First-principles data

Compound & Space group & Case & Functional & Remark & Result \\
\hline
Sc7Mg7P2Se12 & P1 & distant pair & MACE-MPA-0 (machine-learned potential) & - & interaction energy of the pair (negative for attraction) 0.180 eV \\
Al4InSb5 & I-4 & - & PET-OMat-S (machine-learned potential) & - & elastic constant C44 33.45 GPa; Poisson's ratio (Hill average) 0.264; Vickers hardness (empirical estimate) 3.869 GPa; longitudinal speed of sound in a polycrystal 4.259 km/s; transverse speed of sound in a polycrystal 2.412 km/s; elastic Debye temperature 253.3 K \\
Ir2CoNi & I4/mmm & Zn substituting for Co, 20% Zn & DFT-r2SCAN & - & density of states within about 0.4 eV of the Fermi level 1.006 states/eV per atom; spin polarisation near the Fermi level 8.92 %; largest spin moment on one atom 2.015 μB \\
Ni2HfAs2 & P-3m1 & - & MS1 & doubtful: it includes the strain energy of another functional's geometry & energy of formation -0.6 eV/atom \\